Computed values

Task: estimate the HSE06 ΔSCF on r²SCAN geometries result for a Ga atom (neighbours O at 1.81, 1.84 and 1.87 Å; H at 1.63 Å; nearest metal Zn at 3.03 Å; 1.63 Å from the defect) at an O vacancy holding one H (charge +1; as H on metal; the missing O was bonded to 2 In and 1 Ga; nearest metals Ga at 1.8 Å, In at 2.3 Å, In at 2.7 Å, Zn at 3.2 Å and In at 3.5 Å) in low-density a-InGaZnO4 (ρ = 4.75 g/cm³) (remark: not checked against measurements; a learned potential made the glass; without the cell's charged background, about 0.2 eV higher per unit of positive charge).
Answer: gallium 2p core-level binding energy minus its mean value in the film without defects 0.46 eV